Simulation summary

β-Si3N4(0001) with 6.0 OH and 6.0 NH per nm², recoil ejection of N from the surface, kick along the outward normal to the N atom, which has 3 N-Si bonds to the surface and lies 1.18 Å below the highest atom, 1.50 nm² cell at 0 K / r2SCAN molecular dynamics (remark: not checked against measurements) / estimated outward translational energy of the desorbed N atom after a recoil of 14.17 eV: 0.19 eV / estimated outward translational energy of the desorbed N atom after a recoil of 16.63 eV: 3.40 eV
amorphous form of Ga2O3, metal atom (of those within 4 Å) whose 1s level changes most at an O vacancy (charge +2) / r2SCAN ΔSCF (remark: not checked against measurements; a learned potential made the glass; some sites aren't minima in HSE06; some sites include a lasting rearrangement of the glass) / 1σ width of the Ga 2p core-level shift (CLS) distribution for the 16 sites where that species is Ga: 0.45 eV
a free-standing (011) film of 8 cation layers cut from monoclinic (P21/c) Hf0.5Zr0.5O2, Hf and Zr in alternate planes, with 3 × (O replaced by 2 F) on each face per 38 Å² cell / PBEsol on r2SCAN+rVV10 geometries (remark: not checked against measurements) / surface energy γ (mean of both faces, relative to the crystal and free HF and H2O at 0 K): -0.7 J m-2 / total energy referenced to the monoclinic (P21/c) bulk crystal and isolated HF and H2O at T = 0 K: -201.5 meV per cation / surface reaction energy for HF on the bare film, per O swapped for 2 F with H2O eliminated (negative if downhill): -1.757 eV / absolute difference in E_vac between the top and bottom surfaces: 0.05 eV
reconstructed fluorinated monoclinic HfO2(-111) surface bearing F, after replacement of 1.5 O atoms per nm² with 2 F each, reaction O(surface) + 2 HF(g) → 2 F(surface) + H2O(g), periodic surface cell, 1.31 nm² in area / HSE06//r2SCAN+rVV10 (remark: not checked against measurements; a rebuilt layer, which a real surface needn't reach) / average reaction energy from zero to this coverage: -1.26 eV / mean ΔE_rxn from 0.8 nm⁻² up to this coverage: -1.34 eV
Ti-doped monoclinic HfO2 (P21/c) with 6.25% of cation sites substituted, ε_xx = ε_yy = -3% referred to the polar phase's (001) plane, this phase's own lowest-energy orientation, one SQS realization, Hf30Ti2O64 / r2SCAN+rVV10 / lattice angle β: 97.7 degrees / cell volume per cation: 32.63 Å3 / mean in-plane stress (tensile positive): -14.7 GPa
H-terminated Si0.5Ge0.5(100)-(2×1) with one H per dimer atom, etch step (*GeH)(*Si)2SiH + H2O(g) → (*GeH)(*Si)SiH(OH) + *SiH (H2O breaking the Si-Si back bond), reacting Si initially bonded to H (1.49 Å), Si (2.35 Å), Si (2.36 Å) and Ge (2.46 Å), breaking the 2.36 Å bond, cell area 1.22 nm² / r2SCAN+rVV10 (remark: its k-points omit Γ, so the gap may be too wide; one random arrangement of the alloy) / slab valence band maximum (VBM) including surface states, relative to vacuum, before reaction: -5.06 eV / vacuum-referenced lowest unoccupied eigenvalue of the slab prior to the step: -3.38 eV
monoclinic ordered Ga0.125Al0.875N (Cm, monoclinic), Cr incorporated on the Al sublattice, chemically ordered alloy, 4b site, 4 N neighbors, mean bond length 1.89 Å / HSE06 (remark: this method missed its lab check on levels) / zero-phonon line (ZPL) for electron capture at q = +1: 2.83 eV / relaxation energy for electron capture in charge state +1: 0.88 eV / average phonon energy for electron capture in charge state +1: 93 meV / lower bound on the Huang–Rhys factor S for electron capture in charge state +1: 9.5 / classical nonradiative multiphonon (NMP) barrier for electron capture in charge state +1: 1.09 eV / emission maximum assuming radiative electron capture by a center of charge +1: 1.96 eV
Br_Cu in Cu(110) (site depth 3.7 Å) / rev-vdW-DF2 / Br height above the topmost atoms of the clean surface: -3.50 Å / off-site displacement of Br: 0.24 Å / Br–Cu NN distance: 2.58 Å / Bader net atomic charge Q(Br): -0.37 e / Δr_max (host atoms): 0.36 Å
amorphous InGaZnO4 with 6.9 OH per nm², reaction O-H* + SiCl4 → O-SiCl3* + HCl (first ligand exchange), 1.16 nm² cell / HSE06-D3(BJ)//r2SCAN+rVV10 (remark: not checked against measurements; one patch of a glass that a learned potential made) / reactant adsorption energy (negative if bound): -1.22 eV / E(separated products) − E(separated reactants): -1.05 eV / energy of reaction with all products still adsorbed, relative to the isolated reactants: -1.37 eV / ΔE for desorption of the volatile product: 0.32 eV
cubic niobium (Im-3m, cubic), free-standing 0.99 nm diameter [111] nanowire, longitudinal transport at 300 K, 12 atoms per period / PBEsol on rescaled r2SCAN geometries (remark: not checked against measurements; the relaxation wasn't fully converged; functionals differ widely on its moments) / ballistic conductance at E − E_F = -0.2 eV: 8.46 G₀ / ballistic conductance at E − E_F = -0.1 eV: 12.4 G₀ / ballistic conductance at E − E_F = +0.1 eV: 9.31 G₀ / ballistic conductance at E − E_F = +0.2 eV: 10.7 G₀
bare NiSi(010), in the setting Pnma, whose b is the shortest axis, Cl atom (bonded to Si of the surface) of reacted HCl (split into Cl (on Si) and H (on Si)), coverage 0.89 per nm² / PBEsol ΔSCF on r2SCAN+rVV10 geometries (remark: not checked against measurements; the thin slab distorts; the surface is metastable, as it has a lower form; other products may be lower) / chemical shift of the chlorine 2p3/2 binding energy relative to chlorine bonded to hydrogen in HCl vapour, corrected by adding the work function of the adsorbate-free surface: -4.01 eV
InAs (F-43m) with Zn replacing 3.12% of the In atoms (5.6×10²⁰ cm⁻³), ordered neutral dopants, r2SCAN+rVV10 lattice parameters of the pristine host, spin-orbit coupling neglected / LAK on r2SCAN geometries (remark: the same calculation in HSE06 missed its lab check) / optical band gap widening: 0.343 eV / hole optical effective mass: 0.496 mₑ / unscreened plasma frequency: 1.24 eV
the reaction MoH2Cp2* + H* → MoHCp2* + H2* on Si-terminated tetragonal MoSi2(112) / RPBE//rev-vdW-DF2 (remark: this method puts whole depositions too far uphill) / Δ_rE for separately adsorbed species: 0.51 eV
bare NiAl(110), C atom (bonded to 2 C and N) of intact adsorbed aniline, coverage 1.08 per nm² / r2SCAN ΔSCF on r2SCAN+rVV10 geometries (remark: not checked against measurements) / core-level C 1s binding-energy shift (relative to C bonded to N and 2 C in gaseous aniline, after adding the adsorbate-free surface's work function): -0.64 eV / initial-state part of the C 1s shift (relative to C bonded to N and 2 C in gaseous aniline, after adding the adsorbate-free surface's work function): 1.62 eV / final-state (screening) part of the C 1s shift (relative to C bonded to N and 2 C in gaseous aniline, after adding the adsorbate-free surface's work function): -2.26 eV
magnesium aluminate spinel, Cu incorporated on the Mg sublattice / r2SCAN with HSE06 band edges (remark: less sure for a partly filled d or f shell; the host's gap may be too narrow; this method missed its lab check) / (0/+1) thermodynamic transition level above the valence band edge: 1.66 eV / (0/+1) thermodynamic transition level below the conduction band edge: 5.52 eV / (−1/0) thermodynamic transition level above the valence band edge: 4.05 eV / (−1/0) thermodynamic transition level below the conduction band edge: 3.13 eV
first intermediate formed when HF2⁻ cleaves the Si-N bond of Si(OH)F2-NHSiH3 (a silicon nitride model cluster) in water, 3 further explicit waters, etchant at 1 mol/L, associative path; at this point: adduct / B3LYP-D4/C-PCM / Si(central)–N(leaving) bond length: 1.749 Å
clean TiN(100) surface, reaction HBpin → B(pin)* + H* (HBpin = pinacolborane), 10 Pa gas pressure, 1.16 nm² cell / transition-state theory on r2SCAN+rVV10 (remark: this method missed its lab check on sticking probabilities; with estimated vibrations) / log10 of the frequency factor for reaction of the adsorbed molecule in s⁻¹ at 250 °C: 14.0 / log10[k(250 °C)/s⁻¹] for the adsorbed precursor state reacting: 1.0
gas-phase ion-pair formation e⁻ + EtCpH → C6H7⁺ (SMILES [CH2]C1=CC=CC1) + CH3⁻ + e⁻, parent molecule: 1-ethylcyclopentadiene / CCSD(T)//ωB97X-D3(BJ) (remark: not checked against measurements) / thermochemical reaction threshold ΔE(0 K): 9.89 eV
reaction NH* + O* → OH* + N* on Ru(10-15) / RPBE//rev-vdW-DF2 / transition-state energy relative to the separately adsorbed reactants: 0.88 eV
pair of neutral S and In atoms in vacuum, lowest electronic state found, head-on collision, vs. center-of-mass energy / scalar-relativistic r2SCAN (remark: not checked against measurements) / distance of closest approach at 1 eV: 1.751 Å / distance of closest approach at 3 eV: 1.683 Å / distance of closest approach at 10 eV: 1.532 Å / distance of closest approach at 30 eV: 1.317 Å / distance of closest approach at 100 eV: 1.037 Å / distance of closest approach at 300 eV: 0.803 Å
dissociative ionization of gas-phase CrBr3 by electron impact to give CrBr2⁺ + Br + 2e⁻ / CCSD(T)//ωB97X-D3(BJ) (remark: not checked against measurements; some of this molecule's thresholds have a large triples correction) / thermochemical reaction threshold ΔE(0 K): 11.64 eV
2H-aluminum nitride, Mn incorporated on the Al sublattice, neutral defect with 4 unpaired electrons, concentration 1 × 10²⁰ cm⁻³ / PBEsol (partly with r2SCAN force constants) + T-matrix and Boltzmann transport (remark: the same calculation in r2SCAN missed its lab check; leaves out scattering by the defect's spin or reorientation; sensitive to a small gap between the defect's levels) / average phonon-defect scattering rate at 2 THz due to the mass difference only: 0.16 ns⁻¹ / average phonon-defect scattering rate at 3 THz due to the mass difference only: 0.99 ns⁻¹ / average phonon-defect scattering rate at 4 THz due to the mass difference only: 4.3 ns⁻¹ / average phonon-defect scattering rate at 6 THz due to the mass difference only: 64 ns⁻¹ / average phonon-defect scattering rate at 8 THz due to the mass difference only: 46 ns⁻¹ / average phonon-defect scattering rate at 12 THz due to the mass difference only: 36 ns⁻¹
a 4-atom Cu cluster on Si(111), with one H on each top Si atom, lowest form found, unreacted with the surface / PBEsol (remark: the same calculation in r2SCAN+rVV10 missed its lab check; an atom lies within the surface; includes the cost of raising sunken adatoms to the surface; rests on an intact structure that is metastable against reacting with the surface) / E_b/n relative to isolated adatoms (positive = attractive): 0.12 eV / binding energy of one atom to the rest of the adsorbed cluster, relative to an isolated adatom (positive if bound): 0.70 eV
ZrHg3 (Pm-3m), r2SCAN structure / HSE06 + Boltzmann transport with a constant relaxation time (remark: the same calculation in r2SCAN missed its lab check on Hall coefficients for a constant mean free path; the lattice has imaginary phonons at 295 K in one or more functionals; the mean Hall coefficient's sign depends on the scattering that is assumed) / ordinary Hall coefficient for ω_cτ ≪ 1 at 295 K (R_H < 0 for electrons): -2.30 ×10⁻¹⁰ m³/C